formula & case & method & remark & nuclear quadrupole coupling constant C_Q of ⁷¹Ga [MHz] \\
\hline
amorphous InGaZnO4 of low density (5.53 g/cm³) & Ga atom (bonded to 4 O; 3.42 Å from the defect) at interstitial H (charge +1; as a hydroxyl; nearest metals Zn at 2.3 Å, Zn at 2.4 Å, In at 2.5 Å, Ga at 2.7 Å and Ga at 3.4 Å) & HSE06 on r2SCAN geometries & such values missed their lab check; a learned potential made the glass & -8.6 \\